Task: estimate the HSE06 hybrid DFT result for niobium incorporated on the hafnium sublattice in CdI2-type hafnium disulfide (remark: this method missed its lab check).
Answer: highest stable charge state 1 e and lowest stable charge state q -1 e

Task: estimate the DD-RSH-CAM result for an interstitial iron atom in periclase (magnesium oxide) (remark: a lower state may be missing; this method missed its lab check).
Answer: highest stable charge state 3 e and lowest stable charge state q -1 e

Task: estimate the HSE06 hybrid DFT result for antimony incorporated on the zirconium sublattice in HZO in Cmmm (remark: this method missed its lab check).
Answer: highest stable charge state 1 e and lowest stable charge state q -1 e

Task: estimate the r²SCAN with HSE06 band edges result for sodium incorporated on the aluminum sublattice in corundum (alumina) (remark: a further charge may be stable).
Answer: highest stable charge state 0.00 e and lowest stable charge state q -2 e

Task: estimate the DD-RSH-CAM result for an interstitial zinc atom in hexagonal boron nitride (remark: a lower state may be missing; this method missed its lab check).
Answer: highest stable charge state 2 e and lowest stable charge state q -1 e

Task: estimate the HSE06 hybrid DFT result for substitutional defect Si_Mo in an unsupported 2H-MoTe2 sheet one monolayer thick.
Answer: most positive stable charge state 1 e and minimum stable defect charge q_min -1 e

Task: estimate the r²SCAN with HSE06 band edges result for an interstitial tungsten atom in CuAu-I GaAlAs2 (ordered alloy) (remark: a lower state may be missing; a charge may not be stable).
Answer: highest stable charge state 3 e

Q: What does DD-RSH-CAM give for tin incorporated on the calcium sublattice in calcium fluoride in Fm-3m (remark: a further charge may be stable)?
A: The highest stable charge state is 2 e and the lowest stable charge state q is -4 e.